DFT results

Compound; Symmetry; Method; Electric field gradient (EFG) V_zz at francium nuclei [×10²¹ V/m²]; Asymmetry parameter of the electric field gradient at Fr
Fr₂Pu₃S₆; C2/m; r2SCAN+rVV10; -31.9; 0.00